First-principles data

[GFN1-xTB (tight binding)] zinc-blende GeC in F-43m, -2.25% biaxial strain in the (110) plane: hole mass (harmonic mean over directions) = 0.479 m_e, energy relative to the unstrained cell = 14.55 meV/atom, mean in-plane stress, positive in tension = -8.580 GPa
[PBEsol] Ni3SO6 in R3: hole mass (harmonic mean over directions) = 2.363 m_e, largest spin moment on one atom = 1.394 μB
[PBE] ordered In0.5Ga1.5O3 in Cm, +1.2% isotropic strain within the (100) plane (remark: doubtful): hole mass (harmonic mean over directions) = 0.611 m_e
[PW91] GeSi2O6 in C222, at 6 GPa (remark: doubtful): hole mass (harmonic mean over directions) = 2.577 m_e
[mBJ] spinel Ni2GeO4, +0.75% isotropic strain within the (001) plane: hole mass (harmonic mean over directions) = 1.918 m_e, largest spin moment on one atom = 1.781 μB [expt.: unstrained Ni2GeO4 (cubic, Fd-3m): ordered moment 2.2 μB (for Ni, 4.2 K)]
[r2SCAN+rVV10] B6P5N in Cm, +4.5% shear deformation between [100] and [010]: hole mass (harmonic mean over directions) = 0.302 m_e
[revPBE+D3(BJ)] MgLu2O4 in I4/mmm: hole mass (harmonic mean over directions) = 1.327 m_e
[PBE+D4] LaBiIn2O6 in R32: hole mass (harmonic mean over directions) = 2.121 m_e
[PBE+SOC] Cu4Cl3Br in P3m1: hole mass (harmonic mean over directions) = 0.761 m_e
[PBEsol] Y2O2Se in P-3m1, -2% uniaxial strain along [0001]: hole mass (harmonic mean over directions) = 0.662 m_e, energy relative to the unstrained cell = 3.560 meV/atom, uniaxial stress, positive in tension = -3.378 GPa
[GFN1-xTB (tight binding)] W2MoS6, sheet, -1% biaxial strain in its plane: hole mass (harmonic mean over directions) = 0.786 m_e, energy relative to the unstrained cell = 2.444 meV/atom, mean in-plane stress, positive in tension = -1.335 N/m
[BLYP] LiZnPSe4 in I-4: hole mass (harmonic mean over directions) = 0.745 m_e